Calculated properties

crystal, space group, system, method, remark, binding energy (positive if they attract) [eV]
Cu, Fm-3m, "Al_Cu–Si_Cu defect pair, 108-site supercell, 2.70 Å apart, on lattice sites 2.53 Å apart, sharing 4 host neighbours", DFT-r2SCAN, this method missed its lab check on indium's pairs in Cu and Ag, -0.162